Simulation summary

formula  space group  theory  remark  result
Ti2Si  I4/mcm  r2SCAN meta-GGA  -  volume 15.4 Å³ per atom
ZnSe (110) covered by PtCoO2 (01-12)  -  r2SCAN+rVV10  this method failed a lab check: work of separation  work of separation 0.664 J/m²
TiO2 (110) (P4_2/mnm)/MgSe2 (110) interface, coincidence cell 2  -  r2SCAN+rVV10 with HSE06 band edges  -  valence offset (film less substrate) -1.94 eV; conduction offset (film less substrate) -1.23 eV
P42/mnm ZnF2(110) on F-43m AlP(110)  -  r2SCAN+rVV10  -  work of separation 1.53 J/m²; shortest distance across 1.73 Å; interface dipole 0.411 eV